First-principles data

Task: estimate the GGA-PBEsol result for Au substituting for Zn in La2Pt3Zn2 (P21/m) (1 in 8).
Answer: substitution energy 0.2 eV

Q: What does rVV10 give for the In_Ti defect in ordered Zr₀.₅Ti₀.₅Se₀.₅Te₁.₅ (Pm, #6) (1 out of 4)?
A: The substitution energy is 2.0 eV.

Q: What does vdW-DF3-opt1 give for Au substituting for Ti in Ti3Al (P63/mmc) (1 in 18)?
A: The substitution energy is -0.2 eV.

Task: estimate the LDA result for Ag substituting for Zn (site 3 of 3) in SrZn11 (I41/amd) (1 in 22) (remark: doubtful: it includes the strain energy of another functional's geometry).
Answer: substitution energy -0.1 eV

Task: estimate the r2SCAN+SOC result for the P_S defect in WC-type HfS (1 out of 18) (remark: doubtful: it includes the strain energy of another functional's geometry).
Answer: substitution energy 0.6 eV

Q: What does r²SCAN give for the S_P defect (next to 2 Ga and 2 In) in ordered In₀.₅Ga₀.₅P₀.₅As₀.₅ (Pmm2, #25) (1 out of 8) (remark: doubtful)?
A: The substitution energy is 0.3 eV.

Task: estimate the r²SCAN result for the Sn_Bi defect in BiNb₅ (C2/m, #12) (1 out of 4).
Answer: substitution energy -0.9 eV

Q: What does PET-OMat-S (machine-learned potential) give for the Ca_Pt defect in Cr3Si-type Nb₃Pt (1 out of 8)?
A: The substitution energy is 5.1 eV.